Calculated properties

[HISS] Si vacancy near the interface of pseudomorphic Si0.75Ge0.25 on Si(001), 0.7 Å into the Si from interface 1, at a site bonded to 4 Si (remark: one site in one model; a nearby site is lower; a lower state of another sort isn't counted; the same calculation in HSE06 missed its lab check): ε(+1/0) − E_VBM, Si0.75Ge0.25 = 0.20 eV, ε(0/-1) − E_VBM, Si0.75Ge0.25 = 0.60 eV, ε(-1/-2) − E_VBM, Si0.75Ge0.25 = 0.85 eV
[TASK] Si dangling bond (backed by two Ge and one Si) with added S near the interface of HfO2/SiO2 on Si0.75Ge0.25(001) strained to Si, 0.6 Å into the Si0.75Ge0.25 from interface 4, the lower (001) face of Si0.75Ge0.25 against SiO2 (remark: one site in one model; a metastable level in HSE06; a lower structure may be missing; the passivant also bonds to other atoms; the same calculation in HSE06 missed its lab check): ε(+1/0) − E_VBM, Si0.75Ge0.25 = 0.01 eV
[TASK] interstitial H near the interface of SiO2 on Si0.75Ge0.25(110) strained to Si, 0.6 Å into the Si0.75Ge0.25 from interface 2, bonded to 1 O at charge +1, bonded to 1 Si at charge -1 (remark: one site in one model; its depth differs with its charge; the same calculation in HSE06 missed its lab check): ε(+1/-1) − E_VBM, Si0.75Ge0.25 = 0.21 eV